DFT results

We ran PBEsol + Boltzmann transport with a constant mean free path on ZrRhSn (P-62m) (r2SCAN structure) (remark: the same calculation in r2SCAN missed its lab check; so anisotropic that a polycrystal's value can lie far from the mean) and found that its effective carrier density derived from the magnitude of the averaged Hall coefficient at 295 K is 0.332 ×10²² cm⁻³ and its μ<sub>H</sub>(295 K) per nm of mean free path is 5.36 cm²/(V s).

We ran r²SCAN+rVV10 on a loss peak (mostly the Si-H stretch of SiH2 bonded to two Si; the lower in wavenumber of 2 such) in the infrared difference spectrum (after less before, reacting groups only, field normal to the surface, 20 cm-1 line width) of the step H* + H* → H2(g) (with both atoms from the first of two neighbouring top atoms that aren't dimerised (SiH-H and GeH-H); each site atom also has an outer H) on H:Si(001)-2×1 (in-plane cell area of 2.4 nm²) (remark: the product may have lower forms) and found that its harm. freq. is 2162 cm⁻¹.

When a C atom (in C6H16HfN2; bonded to 2 H, N and C; one of 2 alike) of the adsorbed product of the step O-H* + O-Hf(NEtMe)3* → (O)2Hf(NEtMe)2* + HNEtMe (earlier: Hf(NEtMe)4 binds at O-H and loses NEtMe as HNEtMe) on hydroxylated monoclinic HfO2(001), with 7.6 bridging OH per nm² (coverage 0.95 per nm²) is calculated with r²SCAN+rVV10 (remark: the product may have lower forms), the carbon–hydrogen bond length is 1.10 Å, the carbon–nitrogen bond length is 1.45 Å, the C–C bond length is 1.52 Å and the vertical distance above the highest heavy atom of the adsorbate-free surface is 3.6 Å.

When an In atom (bonded to 5 O; 3.88 Å from the defect) at an O vacancy holding one H (charge +1; as H on metal; the missing O was bonded to 1 In, 1 Ga and 2 Zn; nearest metals Zn at 1.7 Å, Zn at 1.8 Å, Ga at 2.1 Å, In at 3.0 Å and Zn at 3.2 Å) in amorphous InGaZnO4 (cooled at 3 K/ps) is calculated with LAK on r²SCAN geometries (remark: such values missed their lab check, which had only other elements; a learned potential made the glass; includes a lasting rearrangement of the glass), the nuclear quadrupole interaction constant C_Q(¹¹⁵In) is 92 MHz.

We ran r²SCAN+rVV10 on the etch step (*N)SiF3 + CHF3(g) → *N(CHF2) + SiF4(g) (CHF3 breaking the last Si-N back bond; once the site has reacted with 2 HF) on β-Si3N4(0001) with 6.0 F and 6.0 NH per nm² (1.50 nm² cell) (remark: not checked against measurements) and found that its E<sub>ads</sub> of the reactant prior to reaction (more negative = stronger binding) is -0.39 eV, its reaction energy from the separated reactants to the separated products is -0.40 eV, its reaction energy ΔE = E(separated products) − E(separated reactants), best site found is -0.62 eV and its energy of the adsorbed product state with respect to the separated reactants is -0.76 eV.

When the In vacancy in bixbyite indium sesquioxide (In(S<sub>6</sub>) site, q = -3, without phonon-carrier scattering, n<sub>def</sub> = 1e20 cm⁻³) is calculated with HSE06 (partly with r²SCAN force constants) + T-matrix and Boltzmann transport (remark: the same calculation in r2SCAN missed its lab check on dopants that give free carriers; the defect's scattering is probably a little low; a lower structure may have been missed; this charge state may not be the stable one), the 200 K lattice thermal conductivity is 13.1 W/(m·K), the 400 K lattice thermal conductivity is 7.21 W/(m·K) and the 600 K lattice thermal conductivity is 5.25 W/(m·K).

We ran rev-vdW-DF2 with spin-orbit coupling on a 5-layer stack of WSe2 in AbA BcB CaC AcA BaB stacking (stacking listed bottom to top, anions in uppercase) (remark: not checked against measurements) and found that its E<sub>CBM</sub>(0.56 Γ→K) − E<sub>vac</sub> (top side) is -4.087 eV, its fraction of the CBM state localized on layer 1 from the bottom is 30 %, its fraction of the CBM state localized on layer 2 from the bottom is 40 %, its fraction of the CBM state localized on layer 3 from the bottom is 24 %, its fraction of the CBM state localized on layer 4 from the bottom is 6 % and its fraction of the CBM state localized on layer 5 from the bottom is 1 %.

We ran harmonic transition-state theory on rev-vdW-DF2 on the reaction PF3* → PF2* + F* on Si-terminated NiSi2(111) (remark: this method missed its lab check on barriers) and found that its log10 of the forward rate constant in s⁻¹ at 200 °C is 4.8, its log10 of the forward rate constant in s⁻¹ at 300 °C is 6.1, its log10 of the forward rate constant in s⁻¹ at 400 °C is 7.1, its 300 °C reverse rate constant per site at unit coverages, log10(k/s⁻¹) is -2.0 and its common logarithm of the reaction probability per molecule striking the surface from the gas at 300 °C is -7.1.

We ran r2SCAN on a Zn atom (bonded to 4 O; 3.93 Å from the defect) at an O vacancy holding one H (charge +1; as H on metal; the missing O was bonded to 3 Ga; nearest metals Ga at 1.8 Å, Ga at 2.0 Å, Ga at 2.3 Å, Zn at 3.2 Å and Ga at 3.3 Å) in amorphous Ga-Zn-O with Ga:Zn = 2:1 (remark: such values missed their lab check; a learned potential made the glass) and found that its electric quadrupole interaction constant C_Q(⁶⁷Zn) is 38.7 MHz and its quadrupolar asymmetry parameter η<sub>Q</sub> is 0.30.

When the reaction Co(acac)3* → Co(acac)2* + acac* on Al/Co-terminated CoAl(110) (acac: acetylacetonate) is calculated with optB88-vdW//rev-vdW-DF2 (remark: this method puts whole depositions too far uphill), the energy of reaction with all species adsorbed separately is -1.31 eV.

When a Pt<sub>Si</sub> center in moly disilicide (MoSi<sub>2</sub>) (I4/mmm) is calculated with optB86b-vdW on r²SCAN geometries (remark: not checked against measurements; may not be converged with the cell's size), the E<sub>sol</sub>(Pt), μ_Pt = E<sub>bulk</sub>(Pt), μ_Si = E<sub>bulk</sub>(Si) is 2.10 eV.

We ran RPBE//rev-vdW-DF2 on the reaction WO((CH3)3CN)* → WO* + (CH3)3CN* on W(110) (remark: this method puts whole depositions too far uphill) and found that its energy of reaction with all species adsorbed separately is 0.19 eV.

When the aqueous cleavage of the Ge-H bond of GeH(GeH3)2-H (a cluster model of germanium) by HF (no further explicit waters, etchant at 1 mol/L, direct path with no adduct) is calculated with r²SCAN-D4/SMD//B3LYP-D4 (remark: this method missed its lab check; ωB97M-V's barriers for Ge and SiGe are far above those from measured etch rates), the maximum Gibbs energy rise from the reactants or any minimum to a later transition state at 25 °C is 162.4 kJ/mol and the log10 of the reaction rate per bond in 1/s from the Eyring equation at 25 °C with 1 M etchant is -15.6.

We ran r²SCAN+rVV10 on a vacuum-separated Hf<sub>0.5</sub>Zr<sub>0.5</sub>O<sub>2</sub> (100) slab containing 6 cation planes and constructed from the non-centrosymmetric orthorhombic structure (space group Pca2_1) (peroxide-forming O adatoms at a coverage of 1 per 26 Å² on each side, polar axis along [001], Hf and Zr on alternating planes) (remark: not checked against measurements) and found that its effective co-ordination number of cation layer 1, counting inwards from the face with positive bound polarisation charge is 6.0, its effective co-ordination number of cation layer 2, counting inwards from the face with positive bound polarisation charge is 6.3, its effective co-ordination number of cation layer 3, counting inwards from the face with positive bound polarisation charge is 6.5, its effective co-ordination number of cation layer 4, counting inwards from the face with positive bound polarisation charge is 6.6, its effective co-ordination number of cation layer 5, counting inwards from the face with positive bound polarisation charge is 6.3 and its effective co-ordination number of cation layer 6, counting inwards from the face with positive bound polarisation charge is 5.8.

We ran HSE06 on V_O defect in amorphous In-Ga-Zn oxide, In/Ga/Zn = 4/2/3 (sample #3, 168 atoms) (remark: a learned potential made the glass; not checked against measurements; the RPA puts such levels lower in energy; corrected for the glass's own relaxation) and found that its depth of the thermodynamic transition level ε(+2/0) below the CBM, using the most stable site for each charge is -0.35 eV.

We ran r2SCAN on ZrRuSi (P-62m) (r2SCAN lattice parameters and atomic positions) and found that its ⟨v<sub>F</sub>⟩ is 5.12 ×10⁵ m/s.

We ran ωB97M-V/SMD//B3LYP-D4 on the third transition state in the aqueous cleavage of the B-O bond of B(OH)2-OSi(OH)3 (a cluster model of borosilicate glass) by HF2⁻ with NH4⁺ (3 further explicit waters, etchant at 1 mol/L, its parts already together, associative path; at this point: B-O breaks) and found that its Wiberg index of the scissile B–O bond to the leaving group is 0.28, its IAO charge on the central B atom is 0.99 e and its IAO charge q(O) of the leaving atom is -0.83 e.

We ran optB86b-vdW on a bilayer of GaSe-type Ga2SSe (Se-Ga-Ga-S from the bottom) on H-MoTe2 midway between AbA BccB and AbA CaaC stacking (sites lettered from the bottom, anions in capitals, strained to a common lattice) (remark: not checked against measurements) and found that its Δφ (electrostatic potential in vacuum, above minus below) is -219.3 mV.

When the surface dissociation step CHC* + * → C2* + H* on N/Ti-terminated TiN(100) is calculated with optB88-vdW//rev-vdW-DF2 (remark: the same calculation in rev-vdW-DF2 missed its lab check), the energy barrier for the surface reaction from the adsorbed initial state is 2.15 eV.

We ran LAK on r²SCAN geometries on a Zn atom (bonded to 4 O; 2.75 Å from the defect) at an O vacancy holding one H (charge -1; as H on metal; the missing O was bonded to 1 Ga and 2 Zn; nearest metals Zn at 2.0 Å, Zn at 2.0 Å, Ga at 2.1 Å, In at 2.6 Å and Ga at 3.3 Å) in a-InGaZnO (In:Ga:Zn = 5:1:3) (remark: such values missed their lab check; a learned potential made the glass; metals trap two of the electrons, and in HSE06 such forms are almost never as stable as charge +1) and found that its electric quadrupole interaction constant C_Q(⁶⁷Zn) is 39.4 MHz.

When a perovskite cell of 8 CaTiO<sub>3</sub> units with 6 of its titanium atoms replaced by hafnium (single stress-free SQS cell, P1, axes a<sub>pc</sub> ≤ b<sub>pc</sub> ≤ c<sub>pc</sub>) is calculated with PBEsol (remark: not checked against measurements), the lattice parameter along the a axis is 3.923 Å, the lattice parameter b is 3.932 Å, the unit-cell edge length c is 3.959 Å, the unit-cell volume per formula unit (V/Z) is 61.05 Å3, the mean bridging-anion bond angle between neighbouring octahedra is 147.2 degrees and the largest deviation of α, β or γ from 90° is 1.8 degrees.

When Ru substituting for Al at the coincidence interface of RuAl(110) with N-terminated TiN(111) (substituting for Al 0.9 Å from the interface plane, one antisite atom per 1.64 nm², matched at 13:21 surface cells, rotated by 11.3°, TiN strained by 1.7% and -1.2%) is calculated with r2SCAN (remark: not checked against measurements; an idealized interface, with no sites tried inside the TiN), the energy of the segregated solute minus that of the solute on a substitutional site in bulk RuAl is 0.24 eV.

We ran r²SCAN-D4//ωB97X-D3(BJ) on the gas-phase oxidative addition CoCp(CO) + H2O → CoHCp(OH)(CO) (remark: the same calculation in ωB97M-V missed its lab check on activation energies) and found that its activation enthalpy at 298 K relative to the separated reactants on the triplet surface is 109.5 kJ/mol.

We ran LC-ωPBE-D3(BJ)/SMD//B3LYP-D4 on the aqueous cleavage of the Si-Si bond of SiH2(OH)-SiF3 (a cluster model of silicon) by water (3 further explicit waters, in pure water, an alternative to the lowest path found, associative path) (remark: this method missed its lab check; the vibrations don't confirm a saddle) and found that its maximum Gibbs energy rise from the reactants or any minimum to a later transition state at 25 °C is 66.1 kJ/mol.